Simulation summary

crystal; symmetry; case; theory; mean lateral strain ε_lat [%]
MoSi2-type Ti2Pd; I4/mmm, no. 139; uniaxially strained by +0.5% along [001]; r²SCAN; -0.192
LuCo3CuC; P6/mmm, no. 191; uniaxially strained by +1.6% along [0001]; r²SCAN; -0.404
hcp Ru; P63/mmc, no. 194; uniaxially strained by +1.5% along [11-20]; r²SCAN; -0.342
Ir3Co; I4/mmm, no. 139; uniaxially strained by -2% along [001]; PBEsol; 0.670